compound; system; theory; total magnetic moment per atom [μB/atom]
NiPd; (110)-oriented slab, roughly 8 Å in thickness, corresponding to a {100} face of the cubic parent; DFT-r2SCAN; 0.62